DFT results

alpha-quartz SiO2 in P3221 by DFT-PBEsol => electron effective mass 0.50 electron masses; vs lab value: SiO2 (amorphous): electron mass 0.5 m_e (film, tunnelling effective mass, thermally grown thin oxide, Fowler-Nordheim tunnelling)
In2GaAlO6 in P-6m2, neutral O interstitial, 30-atom cell by DFT-PBEsol => largest shift of a host atom 0.795 Å
Cd10Se8TeS in C222 by DFT-r2SCAN (remark: doubtful: it includes the strain energy of another functional's geometry) => energy of mixing from Cd5Se4Te and Cd5Se4S in the I-4m2 structure 0.453 meV/atom
GaAl5N6 in P31m, Pb substituting for Al (site 1 of 2), 1 in 15 by DFT-PBEsol => net spin moment of the cell 0.926 μB, largest spin moment on one atom 0.130 μB